First-principles data

Q: What does r2SCAN-D4//ωB97X-D3(BJ) give for electron-impact ion-pair formation from gas-phase CoCl₂(NH₂) producing CoCl₂⁻ and NH₂⁺ (remark: not checked against measurements)?
A: The minimum energy thermochemically required for the reaction at 0 K is 10.49 eV.

Q: What does optB88-vdW//rev-vdW-DF2 give for the reaction Rh(hfac)(CO)2* → Rh(hfac)(CO)* + CO* on Rh(211) (hfac: hexafluoroacetylacetonate) (remark: the same calculation in rev-vdW-DF2 missed its lab check)?
A: The E_TS − E_IS, with the adsorbed reactant as initial state is 0.19 eV and the TS energy vs. gas-phase reactant is -3.74 eV.

Q: What does HSE06//r2SCAN+rVV10 give for the reaction OH(surface) + HBr(g) → Br(surface) + H2O(g) on a-HfO₂ surface after ligand exchange of 1.7 OH/nm² by Br, starting from 6.7 OH/nm² (periodic surface cell, 1.20 nm² in area) (remark: not checked against measurements; a rebuilt layer, which a real surface needn't reach; one patch of a glass that a learned potential made)?
A: The mean energy of reaction for building up this coverage from zero is -0.59 eV and the ΔE_r averaged over the coverage interval starting at 0.8 nm⁻² and ending at this coverage is -0.42 eV.

Task: estimate the transition-state theory on r2SCAN+rVV10 result for bis(cyclopentadienyl)dihydridomolybdenum adsorbed on a full inhibitor layer of acetic acid (bound by AcOH → C2H3O2* + ½ H2; 5.6 per nm²) on bare TiN(100) (1.78 nm² cell) (remark: not checked against measurements; with estimated vibrations).
Answer: Arrhenius desorption activation energy of the intact molecule at 250 °C 0.44 eV, log10 of the pre-exponential factor for molecular desorption in s⁻¹ at 250 °C 17.0, log10 of the first-order rate constant for molecular desorption in s⁻¹ at 150 °C 11.8 and log10 of the first-order rate constant for molecular desorption in s⁻¹ at 250 °C 12.8

Task: estimate the ωB97M-V/SMD//B3LYP-D4 with no outer waters result for the aqueous equilibrium [Pd(H2O)4]²⁺ + C2H3N3 ⇌ [Pd(C2H3N3)(H2O)3]²⁺ + H2O (ligand, in any protonation state: 1,2,4-triazole) (remark: this method missed its lab check; the method's mean absolute error on like measurements is 8.1 log units).
Answer: decadic logarithm of the complexation constant at 25 °C 9.9 and Δ_rG⦵(25 °C) -56.6 kJ mol⁻¹

Task: estimate the HSE06 on r2SCAN geometries result for an H atom (neighbours Ga at 1.71 Å (which has 3 O), Zn at 1.76 Å (3 O); nearest O at 2.60 and 2.73 Å) at an O vacancy holding one H (charge 0; as H on metal; the missing O was bonded to 1 In, 1 Ga and 2 Zn; nearest metals Ga at 1.8 Å, Zn at 2.1 Å, In at 2.4 Å, Zn at 2.6 Å and Ga at 2.6 Å) in amorphous InGaZnO₄ generated with a cooling rate of 270 K/ps (remark: a learned potential made the glass; this form is never the stable one in HSE06).
Answer: l = 0 component of the spin population in the atom's PAW augmentation sphere 0.006 electrons

Q: What does r2SCAN+rVV10 give for free-standing wz-ZnO(10-10) (bulk space group P6_3mc, thickness of 6 cation layers) (2×1 supercell, 3 H₂O adsorbed on each surface per 34 Å² cell) (remark: not checked against measurements)?
A: The in-plane surface stress τ in the direction of the 6.46 Å cell vector (positive in tension) is -0.47 N/m, the tension-positive surface stress at right angles to the cell's 6.46 Å side is -0.61 N/m and the magnitude of the surface shear stress along the 6.46 Å cell edge is 0.00 N/m.

Q: What does ωB97M-V/SMD//B3LYP-D4 give for the aqueous oxidation of the Si-B bond of SiH2(OH)-BH3⁻ (a cluster model of boron-doped silicon) by HO2⁻ (microsolvated by 3 additional waters, 1 mol/L etchant, concerted oxidation) (remark: this method missed its lab check; continuum solvation is poor at so high a charge)?
A: The Gibbs free energy barrier at 25 °C (largest rise from the reactants or any preceding minimum) is 87.8 kJ mol⁻¹, the lg(k/s⁻¹) per bond from Eyring theory at 25 °C and c(etchant) = 1 mol/L is -2.6 and the log10 of the dilute-limit bimolecular TST rate constant per bond in M⁻¹ s⁻¹ at 25 °C is -2.6.

Q: What does r2SCAN give for oxygen vacancy in amorphous In–Ga–Zn–O (In:Ga:Zn = 2:3:1) (average over samples) (remark: a learned potential made the glass; not checked against measurements)?
A: The long-range migration barrier from the lowest-energy site, charge state +2 is 1.57 eV.

Task: estimate the r2SCAN on r2SCAN+rVV10 geometries result for Sr_Hf–V_O pair at the 180° (010) DW in polar o-phase HfO₂ (Pca2_1) (sign change of the tetragonal order parameter at a locally Pbca wall, polar sheets in register, charge 0 defect at (x, y, z) = (0, 0, 0) and (0.25, -0.25, 0.25) of the nonpolar parent cell, 3-fold O site, one such defect every 53 Å² of wall, O crosses the metal plane during wall migration) (remark: not checked against measurements).
Answer: migration barrier for the domain-wall step through the defect, easier direction 0.837 eV, activation energy for the domain wall to step through the defect (harder direction) 1.025 eV, overall energy barrier for the domain wall to pass the defect, easier direction 0.972 eV, overall energy barrier for the domain wall to pass the defect, harder direction 1.076 eV and clean-wall barrier for an equal wall area 0.856 eV

Q: What does optB88-vdW//r2SCAN+rVV10 give for an inhibitor layer of pentanenitrile (bound by BuCN → C5H8N* + ½ H2) on bare Mo(110) surface (1.54 nm² of surface per supercell) (remark: r2SCAN+rVV10 missed its lab check on layers' densities and losses)?
A: The saturation packing density, limited by available sites or by a loss of over 2.0 eV in energy gain relative to the first molecule is 2.6 molecules per nm².

Q: What does r2SCAN give for Pb solute at the Σ5(310)[001] STGB in fcc Au (1 solute atom per 0.54 nm²) (remark: this method missed its lab check)?
A: The minimum segregation energy over all sites, relative to a substitutional site in bulk Au (negative if bound) is -0.95 eV.